{"compound": "NbVWMo2", "space_group": "P21/m", "method": "r2SCAN meta-GGA", "Fermi-level density of states [per eV per atom]": 0.53}